Simulation summary

Q: What does binary-encounter-Bethe (BEB) theory on G0W0 levels//ωB97X-D3(BJ) give for gaseous SF5Cl (name: chloropentafluorosulfur) (remark: not checked against measurements)?
A: The electron-impact ionization rate coefficient (Maxwellian electrons, kT = 2 eV) is 4.5e-17 m³/s, the electron-impact ionization rate coefficient (Maxwellian electrons, kT = 3 eV) is 6.3e-16 m³/s, the electron-impact ionization rate coefficient (Maxwellian electrons, kT = 5 eV) is 6.4e-15 m³/s and the electron-impact ionization rate coefficient (Maxwellian electrons, kT = 10 eV) is 4.8e-14 m³/s.

Task: estimate the binary-encounter-Bethe (BEB) theory on G0W0 levels//ωB97X-D3(BJ) result for gaseous RhO3 (name: rhodium trioxide) (remark: not checked against measurements; spin-contaminated).
Answer: electron-impact ionization rate coefficient (Maxwellian electrons, kT = 2 eV) 9.4e-17 m³/s, electron-impact ionization rate coefficient (Maxwellian electrons, kT = 3 eV) 1e-15 m³/s, electron-impact ionization rate coefficient (Maxwellian electrons, kT = 5 eV) 8.3e-15 m³/s and electron-impact ionization rate coefficient (Maxwellian electrons, kT = 10 eV) 5.1e-14 m³/s

Task: estimate the binary-encounter-Bethe (BEB) theory on G0W0 levels//ωB97X-D3(BJ) result for gaseous MoCl5(NHtBu) (name: (tert-butylamido)pentachloromolybdenum) (remark: not checked against measurements).
Answer: electron-impact ionization rate coefficient (Maxwellian electrons, kT = 2 eV) 8e-16 m³/s, electron-impact ionization rate coefficient (Maxwellian electrons, kT = 3 eV) 7.2e-15 m³/s, electron-impact ionization rate coefficient (Maxwellian electrons, kT = 5 eV) 4.9e-14 m³/s and electron-impact ionization rate coefficient (Maxwellian electrons, kT = 10 eV) 2.6e-13 m³/s

Task: estimate the binary-encounter-Bethe (BEB) theory on G0W0 levels//ωB97X-D3(BJ) result for gaseous Ru(CO)4(CNMe) (name: tetracarbonyl(methyl isocyanide)ruthenium) (remark: not checked against measurements).
Answer: electron-impact ionization rate coefficient (Maxwellian electrons, kT = 2 eV) 1.1e-15 m³/s, electron-impact ionization rate coefficient (Maxwellian electrons, kT = 3 eV) 6.2e-15 m³/s, electron-impact ionization rate coefficient (Maxwellian electrons, kT = 5 eV) 3.4e-14 m³/s and electron-impact ionization rate coefficient (Maxwellian electrons, kT = 10 eV) 1.7e-13 m³/s

Task: estimate the binary-encounter-Bethe (BEB) theory on G0W0 levels//ωB97X-D3(BJ) result for gaseous BeBr2 (name: beryllium dibromide) (remark: not checked against measurements).
Answer: electron-impact ionization rate coefficient (Maxwellian electrons, kT = 2 eV) 2.5e-16 m³/s, electron-impact ionization rate coefficient (Maxwellian electrons, kT = 3 eV) 2.3e-15 m³/s, electron-impact ionization rate coefficient (Maxwellian electrons, kT = 5 eV) 1.6e-14 m³/s and electron-impact ionization rate coefficient (Maxwellian electrons, kT = 10 eV) 7.9e-14 m³/s

Task: estimate the binary-encounter-Bethe (BEB) theory on G0W0 levels//ωB97X-D3(BJ) result for gaseous MoH (name: molybdenum monohydride) (remark: not checked against measurements).
Answer: electron-impact ionization rate coefficient (Maxwellian electrons, kT = 2 eV) 9.4e-16 m³/s, electron-impact ionization rate coefficient (Maxwellian electrons, kT = 3 eV) 5.1e-15 m³/s, electron-impact ionization rate coefficient (Maxwellian electrons, kT = 5 eV) 2.2e-14 m³/s and electron-impact ionization rate coefficient (Maxwellian electrons, kT = 10 eV) 8e-14 m³/s

Task: estimate the binary-encounter-Bethe (BEB) theory on G0W0 levels//ωB97X-D3(BJ) result for gaseous GaH3(AsH3) (name: (arsine)trihydridogallium) (remark: not checked against measurements).
Answer: electron-impact ionization rate coefficient (Maxwellian electrons, kT = 2 eV) 3e-16 m³/s, electron-impact ionization rate coefficient (Maxwellian electrons, kT = 3 eV) 2.5e-15 m³/s, electron-impact ionization rate coefficient (Maxwellian electrons, kT = 5 eV) 1.6e-14 m³/s and electron-impact ionization rate coefficient (Maxwellian electrons, kT = 10 eV) 7.7e-14 m³/s

Task: estimate the binary-encounter-Bethe (BEB) theory on G0W0 levels//ωB97X-D3(BJ) result for gaseous Te(tBu)F (name: (tert-butyl)fluorotellurium) (remark: not checked against measurements).
Answer: electron-impact ionization rate coefficient (Maxwellian electrons, kT = 2 eV) 7.5e-16 m³/s, electron-impact ionization rate coefficient (Maxwellian electrons, kT = 3 eV) 4.8e-15 m³/s, electron-impact ionization rate coefficient (Maxwellian electrons, kT = 5 eV) 2.7e-14 m³/s and electron-impact ionization rate coefficient (Maxwellian electrons, kT = 10 eV) 1.3e-13 m³/s